Formula  Symmetry  Case  Theory  Remark  Result
Al2CS  I-42d  -  GGA-PBEsol  -  bulk modulus B_0 117 GPa
monoclinic Y2SSe2  #12  -  GGA-PBEsol  without LO-TO splitting  highest Γ-point phonon frequency 271 cm-1
tetragonal Nb2Si  #140  -  PBEsol+DMFT  -  largest lasting magnetic moment of any d shell in the paramagnetic regime 0.102 Bohr magnetons; largest instantaneous d-electron local moment 1.734 Bohr magnetons; m*/m_band 1.103
monoclinic SnSr3Li4SiN6  #8  -  MS0  doubtful  hole conductivity effective mass (directional harmonic mean) 1.292 m0
Al2B3N5  R3m  -0.75% biaxial strain in the (0001) plane  r²SCAN  -  lowest optical phonon frequency at Γ (imaginary shown as negative) 148.3 cm-1; average lattice thermal conductivity at 300 K 89.95 W/m·K; lattice contribution to the thermal conductivity normal to the c axis at 300 K 111.1 W/m·K; mean phonon thermal conductivity κ_ph at 300 K, excluding phonon-isotope scattering 93.97 W/m·K
tetragonal Rh2FeTa  #123  with the lattice vectors of TaRuRh2  r²SCAN  -  average DOS within approximately ±0.2 eV of the Fermi level 0.551 states/eV per atom; Fermi-surface average of v_F 4.398 10⁵ m/s; near-E_F spin polarization -52.50 %; maximum atom-resolved spin moment 2.779 Bohr magnetons
cubic mercury peroxide  #205  at a pressure of 10 GPa  GGA-PBEsol  -  average DOS within approximately ±0.4 eV of the Fermi level 0.255 states/eV per atom
Rb4Au4Se2TeS  Imm2  -  r²SCAN  without LO-TO splitting  highest Γ-point phonon frequency 321 cm-1
LuHfZr2N  P4/mmm  -  PET-MAD-S 1.6 (machine-learned potential)  -  bulk modulus B_0 118 GPa
hexagonal titanium nitride  #187  -  DFT-LDA  without LO-TO splitting  highest Γ-point phonon frequency 545 cm-1
As2TeSeCl2  P-1  -  optB88-vdW  -  m_e* 0.52 m0
SrNi2As2  P-3m1  -  HSE  -  average DOS within approximately ±0.2 eV of the Fermi level 0.448 states/eV per atom
trigonal Sn5C  #156  -  r²SCAN  -  average DOS within approximately ±0.2 eV of the Fermi level 0.238 states/eV per atom; intraband plasma frequency ω_p (isotropic average) 2.144 eV; in-plane Drude plasma frequency 2.360 eV; c-axis Drude plasma frequency 1.630 eV; orientationally averaged ρλ figure of merit 60.77 10⁻¹⁶ Ω m²; ρλ perpendicular to the c-axis 52.59 10⁻¹⁶ Ω m²
monoclinic CuAcF6  #12  at a pressure of 2.5 GPa  DFT-LDA  -  net magnetic moment μ 0.0 μ_B/atom
orthorhombic MgCs2I3Cl  #71  -  r2SCAN+D4  -  lowest optical phonon frequency at Γ (imaginary shown as negative) 27.20 cm-1; average high-frequency dielectric constant 3.113; n_∞ (orientational average) 1.764
Sr2SnI6  C2/m  -1.5% biaxial strain in the (001) plane  rVV10  -  lowest optical phonon frequency at Γ (imaginary shown as negative) 20.08 cm-1